Simulation summary

Within r²SCAN+D3(BJ)-ATM, a (001) slab of aluminum orthotantalate (AlTaO4) (space group C2/m) (film thickness 6.1 Å) is found to have a valence band maximum below the vacuum level of 7.14 eV.